Calculated properties

r2SCAN+rVV10 gives a Nb6C5(110)/Ag3PSe4(010) junction a shortest interfacial contact distance of 2.28 Å and an interface dipole potential step ΔV of -1.29 eV.
r2SCAN+rVV10 gives a HfW2(110)/Cs2ZrCl6(110) junction (remark: this method failed a lab check: work of separation) a W_sep of 1.08 J/m^2.
r2SCAN+rVV10 gives P63mc ZnO(11-20) on Pnma BaCO3(101), fit 2 a W_sep of 0.714 J/m^2, a shortest interfacial contact distance of 1.97 Å and an interface dipole potential step ΔV of 1.26 eV.
r2SCAN+rVV10 gives Fm-3m Co2MnSi(110) on Fm-3m KH(110), fit 4 a shortest interfacial contact distance of 1.62 Å and an interface dipole potential step ΔV of 3.53 eV.
r2SCAN+rVV10 with HSE06 band edges predicts that P-3m1 BaMg2As2(0001) on F-43m GaSb(111)A has a band offset VBM(BaMg2As2) − VBM(GaSb) of -0.811 eV and a band offset CBM(BaMg2As2) − CBM(GaSb) of 0.148 eV.
r2SCAN+rVV10 with HSE06 band edges gives monolayer SnO on Ga(010) (remark: this method failed a lab check: a barrier's change between two contacts, against spectra) a barrier height ΦBn of 1.64 eV and a barrier height ΦBp of 2.35 eV.
r2SCAN+rVV10 with HSE06 band edges gives the Cu3NbSe4(110)/Mg2Sn(110) heterojunction a band offset VBM(Cu3NbSe4) − VBM(Mg2Sn) of -1.51 eV and a band offset CBM(Cu3NbSe4) − CBM(Mg2Sn) of 0.598 eV.
r2SCAN+rVV10 with HSE06 band edges predicts that the MoSe2(0001)/rhombohedral GeTe(11-20) heterojunction has a band offset VBM(MoSe2) − VBM(GeTe) of -0.572 eV and a band offset CBM(MoSe2) − CBM(GeTe) of 0.124 eV.
r2SCAN+rVV10 gives P63/mmc WSe2(0001) on F-43m BP(110), fit 3 a W_sep of 0.297 J/m^2, a shortest interfacial contact distance of 3.44 Å and an interface dipole potential step ΔV of -0.102 eV.
r2SCAN+rVV10 predicts that P-4m2 AlInAs2(112) [zincblende (110)] on I-42d CdSnP2(110), fit 2 has a W_sep of 1.64 J/m^2, a shortest interfacial contact distance of 2.35 Å and an interface dipole potential step ΔV of -0.0645 eV.
r2SCAN+rVV10 with HSE06 band edges predicts that a Ti3AlN(100) contact to ZnSb2O6(100) (remark: this method failed a lab check: a barrier's change between two metals on one substrate) has a barrier height ΦBn of -0.653 eV and a barrier height ΦBp of 3.47 eV.
r2SCAN+rVV10 with HSE06 band edges predicts that a ZrTe(10-11) contact to ZnO(11-20) (remark: this method failed a lab check: a barrier's change between two metals on one substrate) has a barrier height ΦBn of -0.0857 eV and a barrier height ΦBp of 2.61 eV.